Simulation summary

La$_3$YO$_6$ [R$\bar{3}$], V$_\text{Y}$ center, Wyck. 3a, frac. coords. 0 0 0
functional: r2SCAN with HSE06 band edges
remark: further charges may be stable
zero-phonon energy for electron capture at a centre of charge 0: 3.77 eV
Franck–Condon relaxation energy on electron trapping by the 0 charge state: 1.23 eV
mean phonon energy E$_{ph}$ for capture of an electron by the 0 charge state: 78 meV
configuration-coordinate crossing-point barrier for electron capture by the 0 charge state: 1.30 eV
luminescence band maximum for radiative capture of an electron by the defect with charge 0: 2.54 eV
PL band width W(300 K) for electron capture by the 0 state: 0.77 eV

NaTa3O8 [Ibam], Mn on Ta's site, site 8j at 0.24 0.26 0
functional: r2SCAN with HSE06 band edges
zero-phonon transition energy for hole capture by the q = -2 defect: 2.54 eV
relaxation energy E$_{rel}$ (hole capture, initial charge -2): 0.96 eV
mean phonon energy E$_{ph}$ for capture of a hole by the -2 charge state: 61 meV
lower-bound Huang-Rhys factor for capture of a hole by the defect with charge -2: 15.7
classical barrier height E$_b$ for nonradiative h⁺ capture at q = -2: 0.65 eV
free-to-bound emission peak (radiative hole capture, initial q = -2): 1.58 eV

cubic indium oxide, K$_\text{In}$ center, Wyck. 8a, frac. coords. 0 0 0
functional: DFT-HSE06
zero-phonon energy for electron capture at a centre of charge -1: 1.43 eV
Franck–Condon relaxation energy on electron trapping by the -1 charge state: 1.14 eV
mean phonon energy E$_{ph}$ for capture of an electron by the -1 charge state: 47 meV
lower bound on the electron–phonon coupling strength (Huang–Rhys S) for electron capture at defect charge -1: 24.1
configuration-coordinate crossing-point barrier for electron capture by the -1 charge state: 0.02 eV

CuNbO$_3$ [C2/m], V$_\text{Cu}$ center, Wyckoff position 4g (0, 0.15, 0)
functional: r2SCAN with HSE06 band edges
remark: further charges may be stable
zero-phonon energy for electron capture at a centre of charge 0: 1.70 eV
Franck–Condon relaxation energy on electron trapping by the 0 charge state: 0.36 eV
mean phonon energy E$_{ph}$ for capture of an electron by the 0 charge state: 62 meV
lower bound on the electron–phonon coupling strength (Huang–Rhys S) for electron capture at defect charge 0: 5.8
configuration-coordinate crossing-point barrier for electron capture by the 0 charge state: 1.26 eV
luminescence band maximum for radiative capture of an electron by the defect with charge 0: 1.34 eV

zinc-blende Ge$_{0.5}$Si$_{0.5}$, Ta$_\text{Ge}$ center
functional: r2SCAN with HSE06 band edges
zero-phonon energy for electron capture at a centre of charge 0: 0.55 eV
Franck–Condon relaxation energy on electron trapping by the 0 charge state: 0.10 eV
mean phonon energy E$_{ph}$ for capture of an electron by the 0 charge state: 33 meV
lower bound on the electron–phonon coupling strength (Huang–Rhys S) for electron capture at defect charge 0: 3.2
configuration-coordinate crossing-point barrier for electron capture by the 0 charge state: 0.49 eV
luminescence band maximum for radiative capture of an electron by the defect with charge 0: 0.45 eV

Ge$_3$TeSe$_2$ [P3m1], V$_\text{Se}$ center, 1c position, (x, y, z) = (2/3, 1/3, 0.12)
functional: r2SCAN+rVV10 with HSE06 band edges
remark: further charges may be stable
zero-phonon transition energy for hole capture by the q = +1 defect: 0.46 eV
relaxation energy E$_{rel}$ (hole capture, initial charge +1): 0.20 eV
mean phonon energy E$_{ph}$ for capture of a hole by the +1 charge state: 13 meV
lower-bound Huang-Rhys factor for capture of a hole by the defect with charge +1: 16.0
classical barrier height E$_b$ for nonradiative h⁺ capture at q = +1: 0.08 eV
free-to-bound emission peak (radiative hole capture, initial q = +1): 0.26 eV

Sr$_3$ZnPtO$_6$ [R$\bar{3}$c], Li$_\text{Zn}$ center
functional: r2SCAN with HSE06 band edges
remark: further charges may be stable
zero-phonon energy for electron capture at a centre of charge 0: 3.54 eV
Franck–Condon relaxation energy on electron trapping by the 0 charge state: 0.68 eV
mean phonon energy E$_{ph}$ for capture of an electron by the 0 charge state: 66 meV
lower bound on the electron–phonon coupling strength (Huang–Rhys S) for electron capture at defect charge 0: 10.4
configuration-coordinate crossing-point barrier for electron capture by the 0 charge state: 3.00 eV
luminescence band maximum for radiative capture of an electron by the defect with charge 0: 2.86 eV

β-barium hexafluorozirconate, F$_\text{i}$ center
functional: r2SCAN with HSE06 band edges
zero-phonon energy for electron capture at a centre of charge 0: 6.30 eV
Franck–Condon relaxation energy on electron trapping by the 0 charge state: 2.57 eV
mean phonon energy E$_{ph}$ for capture of an electron by the 0 charge state: 54 meV
lower bound on the electron–phonon coupling strength (Huang–Rhys S) for electron capture at defect charge 0: 47.4
configuration-coordinate crossing-point barrier for electron capture by the 0 charge state: 1.35 eV
luminescence band maximum for radiative capture of an electron by the defect with charge 0: 3.72 eV

Ga$_2$GeSe [I$\bar{4}$2d], F$_\text{Se}$ center
functional: r2SCAN with HSE06 band edges
remark: further charges may be stable
zero-phonon transition energy for hole capture by the q = 0 defect: 0.60 eV
relaxation energy E$_{rel}$ (hole capture, initial charge 0): 0.07 eV
free-to-bound emission peak (radiative hole capture, initial q = 0): 0.54 eV
full width at half maximum of the emission band at room temperature for hole capture at charge 0: 0.14 eV

zircon-type ScAsO4 [I41/amd], Mo on As's site
functional: r2SCAN with HSE06 band edges
zero-phonon transition energy for hole capture by the q = 0 defect: 4.26 eV
relaxation energy E$_{rel}$ (hole capture, initial charge 0): 1.37 eV
mean phonon energy E$_{ph}$ for capture of a hole by the 0 charge state: 81 meV
lower-bound Huang-Rhys factor for capture of a hole by the defect with charge 0: 17.0
classical barrier height E$_b$ for nonradiative h⁺ capture at q = 0: 1.52 eV
free-to-bound emission peak (radiative hole capture, initial q = 0): 2.89 eV

SrY2Si3O10 [P-1], Al on Si's site, site 2i at 0.17 0.86 0.33
functional: r2SCAN with HSE06 band edges
remark: further charges may be stable
zero-phonon energy for electron capture at a centre of charge 0: 5.28 eV
Franck–Condon relaxation energy on electron trapping by the 0 charge state: 1.55 eV
mean phonon energy E$_{ph}$ for capture of an electron by the 0 charge state: 66 meV
lower bound on the electron–phonon coupling strength (Huang–Rhys S) for electron capture at defect charge 0: 23.5
configuration-coordinate crossing-point barrier for electron capture by the 0 charge state: 2.26 eV
luminescence band maximum for radiative capture of an electron by the defect with charge 0: 3.74 eV

BaTeS3 [Pnma], Ba on Te's site
functional: r2SCAN+rVV10 with HSE06 band edges
remark: further charges may be stable
zero-phonon transition energy for hole capture by the q = +1 defect: 1.36 eV
relaxation energy E$_{rel}$ (hole capture, initial charge +1): 0.99 eV
mean phonon energy E$_{ph}$ for capture of a hole by the +1 charge state: 16 meV
lower-bound Huang-Rhys factor for capture of a hole by the defect with charge +1: 60.9
classical barrier height E$_b$ for nonradiative h⁺ capture at q = +1: 0.03 eV